{"formula": "MgMo₂O₄", "sg": "#227", "case": "element: O, u: Mo 1.2", "xc": "r2SCAN+U with 1.2 eV on Mo", "energy of a vacancy of O in a face [eV]": 4.68}